formula; symmetry; case; functional; remark; result
Cu2RhMg3 (10-10) surface; P-3m1; slab thickness = 3.8 Å; BEEF-vdW; doubtful: it includes the strain energy of another functional's geometry; surface energy per unit area 1.17 J/m^2
AlTi4; C2/c; Tl on the Al site, on 1 of 6 sublattice sites; mBEEF; doubtful: it includes the strain energy of another functional's geometry; substitution energy 0.73 eV